Computed values

amorphous InGaZnO4 generated with a cooling rate of 270 K/ps, O atom (bonded to 1 In, 1 Ga and 1 Zn; 2.60 Å from the defect) at an O vacancy holding two H (charge 0; as two H on metals; the missing O was bonded to 2 In, 1 Ga and 1 Zn; nearest metals Ga at 1.8 Å, In at 2.2 Å, In at 2.3 Å, Zn at 2.3 Å and In at 3.6 Å) by HSE06 on r2SCAN geometries (remark: such values missed their lab check; a learned potential made the glass) => ¹⁷O quadrupole coupling constant (C_Q) 5.15 MHz
amorphous phase of In-Ga-Zn-O with 1:1:2 cation stoichiometry, O atom (bonded to 1 In, 1 Ga and 2 Zn at 1.90 to 2.28 Å), quenched, defect-free, sample ID 6 by r2SCAN with semicore states (remark: such values missed their lab check; a learned potential made the glass) => ¹⁷O quadrupole coupling constant (C_Q) 4.32 MHz
amorphous phase of In-Ga-Zn-O with 1:1:4 cation stoichiometry, O atom (bonded to 4 Zn; 2.93 Å from the defect) at an O vacancy holding one H (charge -1; as H on metal; the missing O was bonded to 1 In and 2 Zn; nearest metals Zn at 1.9 Å, Zn at 1.9 Å, In at 2.5 Å, Zn at 3.0 Å and Ga at 3.1 Å) by r²SCAN (remark: such values missed their lab check; a learned potential made the glass; metals trap two of the electrons, and in HSE06 such forms are almost never as stable as charge +1; includes a lasting rearrangement of the glass) => ¹⁷O quadrupole coupling constant (C_Q) -1.77 MHz, ηQ 0.76
Ga2O3 with an amorphous structure, O atom (bonded to 4 Ga; 3.64 Å from the defect) at interstitial H (charge -1; as a hydroxyl; nearest metals Ga at 2.4 Å, Ga at 2.4 Å, Ga at 2.8 Å, Ga at 3.2 Å and Ga at 3.4 Å) by HSE06 on r2SCAN geometries (remark: such values missed their lab check; a learned potential made the glass; metals trap two of the electrons, and in HSE06 such forms are almost never as stable as charge +1; includes a lasting rearrangement of the glass) => ¹⁷O quadrupole coupling constant (C_Q) 3.16 MHz